{"formula": "BeCdGe2As4", "sg": "Pc", "xc": "HSE06", "calculated least direct gap [eV]": 1.20, "calculated band gap with spin-orbit coupling [eV]": 0.93}
{"formula": "V₆MoTc₂", "sg": "I4/mmm, No. 139", "xc": "r²SCAN", "shear modulus [GPa]": 84, "Young's modulus [GPa]": 224}
{"formula": "La₂Ta₂C₃", "sg": "C2/m, No. 12", "xc": "r²SCAN", "shear modulus [GPa]": 48, "Young's modulus [GPa]": 129}
{"formula": "La₄Ga₂O", "sg": "I4/mmm, No. 139", "case": "(001) facet", "xc": "r²SCAN", "surface energy [J/m2]": 0.70}